Simulation summary

pseudomorphic Al0.25Ga0.75N on GaN(0001), Ga atom (bonded to 3 N at 1.93 to 1.94 Å; 2.0 Å from the defect's centre; 3.6 Å into the GaN from the interface at the Ga face (0001) of GaN) at an N vacancy (charge +1; 4.2 Å into the GaN from the interface at the Ga face (0001) of GaN) in a stack
functional: PBEsol ΔSCF on HSE06 geometries
remark: atoms' shifts narrowly missed their lab check; one small model of the interface; the alloy is an ordered stand-in
change in the same atom's Ga 2p binding energy on introducing the defect: 0.49 eV
initial-state term of ΔEB(Ga 2p) relative to the same atom in the defect-free model: 0.90 eV
final-state term of ΔEB(Ga 2p) relative to the same atom in the defect-free model: -0.41 eV